At the LDA level, TiSnSe4 (P-3m1) shows a formation energy of -0.71 eV per atom.
According to PET-MAD-S 1.6 (machine-learned potential), 2H delafossite CuGaO2 (+2% equibiaxial strain in (0001)) has an energy relative to the unstrained cell of 7.802 meV/atom and a mean in-plane stress, positive in tension of 5.517 GPa.
At the PBEsol level, L12 MnPt3 (Pm-3m) shows a density of 18.30 g/cm³, a mean distance to the nearest neighbour of 2.739 Å, a lattice constant a of 3.873 Å and a mean distance from the Pt site to its 12 nearest neighbours of 2.739 Å. Measurements on it find a = 3.89 Å (Cu3Au type, X-ray diffraction).
At the PBE level, a two-dimensional crystal of GdLaBr6 (at the lattice parameters of GdYBr6) shows a largest spin moment on one atom of 6.767 μB.
At the PBE level, LuAlTa2O8 (P2) shows a calculated band gap of 3.79 eV.
At the PBE level, rhombohedral BiFeO3 (R3c, rhombohedral) (uniaxially strained by +1% along [11-20]) (remark: not the ground state) shows a net magnetic moment of 0.78 μB per atom. Measurements on BiFeO3 (perovskite) find a saturation moment per atom of 0.01 μB (in a saturating field, 5 K, weak ferromagnetism of canted antiferromagnet, epitaxial film, SQUID magnetometry).
According to PBE, Hf2Ta3WC6 (C2, monoclinic) (uniaxially strained by +2% along [100]) has a lattice constant a of 5.635 Å, a lattice constant b of 9.540 Å, a lattice constant c of 5.497 Å, a density of 13.80 g/cm³, a mean distance to the nearest neighbour of 2.235 Å and a shortest distance from C to its first shell of neighbours of 2.218 Å.
At the PBE+D3(BJ) level, VS2 (P-3m1, trigonal) (at the lattice parameters of HfS2) shows a lowest optical phonon at the zone centre (negative if imaginary) of -187.3 cm⁻¹.
According to LDA, BAlSbAs (P1, triclinic) (remark: doubtful: it includes the strain energy of another functional's geometry) has a formation energy of 0.11 eV per atom.
According to PET-OMAD-S (machine-learned potential), SnTiN2 (R-3m, rhombohedral) (at 10 gigapascals) has a volume of 11.4 Å³ per atom.
According to PBEsol, NaCd (Pmmn, orthorhombic) has a lattice constant a of 3.139 Å, a lattice constant b of 5.158 Å, a lattice constant c of 5.953 Å, a density of 4.665 g/cm³ and a mean distance to the nearest neighbour of 3.137 Å.
According to PBEsol, Ti2Sn (P63/mmc, hexagonal) (-0.5% equibiaxial strain in (0001)) (remark: doubtful) has a density of states within about 0.2 eV of the Fermi level of 0.609 states/eV per atom.
According to PBEsol, WTi3Si2Ge2 (Pm, monoclinic) (-2.4% equibiaxial strain in (001)) has an energy relative to the unstrained cell of 14.82 meV/atom and a mean in-plane stress, positive in tension of -6.495 GPa.
At the LDA level, Cs2AgSbBr6 double perovskite (Fm-3m) (-1% biaxial strain in the (001) plane) shows a volume of 32.2 Å³ per atom.
According to PBEsol, MgCdHgTe3 (P3m1, trigonal) has a calculated smallest direct gap of 0.305 eV.
According to HSE06@PBE, As2O5 (Fdd2, orthorhombic) (at the lattice parameters of P2O5) has a calculated smallest direct gap of 3.878 eV.
At the LDA level, Sn3N4 (I-43d, cubic) (remark: without LO-TO splitting) shows a highest zone-center phonon frequency of 733 cm⁻¹.
At the PBEsol level, SnSi2O6 (C222, orthorhombic) (-0.8% equibiaxial strain in (001)) shows a longest distance from Sn to its first shell of neighbours of 1.927 Å and a strain normal to the (001) plane of 1.054 %.
According to PBEsol, ordered In0.5Al0.5N (P3m1, trigonal) (+0.5% equibiaxial strain in (0001)) has an energy relative to the unstrained cell of 0.679 meV/atom and a mean in-plane stress, positive in tension of 1.580 GPa.
According to PBEsol, ordered Mg0.4Zn0.6O (I-4m2, tetragonal) (remark: doubtful: the differences between the cells may be largely numerical noise or rounding) has a hole mass (harmonic mean over directions) of 0.888 m_e.
At the PBE+D3 level, Sn3SSe5 (R3) (-0.75% biaxial strain in the (0001) plane) shows a hole mass (harmonic mean over directions) of 0.672 m_e, an energy relative to the unstrained cell of 1.035 meV/atom and a mean in-plane stress, positive in tension of -0.833 GPa.
According to r2SCAN, IrPb (Pm-3m, cubic) has a density of states within about 0.2 eV of the Fermi level of 1.301 states/eV per atom, a mean Fermi velocity of 3.725 10⁵ m/s and an energy relative to the P6/mmm structure of 363.9 meV/atom.
According to PBE, Rb5CuSe3 (P-62m, hexagonal) (+3% equibiaxial strain in (11-20)) has a strain normal to the (11-20) plane of -2.515 %.
At the AM05 level, Ru2AlO4 (Fd-3m, cubic) shows a density of states within about 0.4 eV of the Fermi level of 0.542 states/eV per atom, a spin polarisation near the Fermi level of -29.13 % and a largest spin moment on one atom of 0.495 μB.